DFT results

formula; symmetry; functional; maximum PM-phase persistent d-shell moment [μB]; largest instantaneous d-shell magnetic moment [μB]
KVBr4Cl2; I-4m2, tetragonal; PBEsol+DMFT; 0.051; 1.613